crystal	system	method	remark	Br–Al bond length to the surface before the recoil [Å]	QTAIM charge of the kicked Br atom prior to the kick [e]	pre-recoil average Bader net charge of the aluminum atoms bonded to it [e]
reconstructed amorphous Al<sub>2</sub>O<sub>3</sub> with OH, then OH replaced by Br at 0.9 per nm²	recoil ejection of Br from the surface, Br recoil perpendicular to and away from the surface, site 0.55 Å below the outermost atom, 1 Br–Al surface bond, cell area 1.11 nm², 0 K	r2SCAN	a learned potential made the glass	2.34	-0.78	2.44